First-principles data

Cl-terminated α-cristobalite SiO2(101) (4.9 Cl/nm²), butanethiol adsorbed, slab cell with a surface area of 1.63 nm² / rev-vdW-DF2//r²SCAN+rVV10 (remark: not checked against measurements) / non-dissociative adsorption energy (negative if bound) -0.37 eV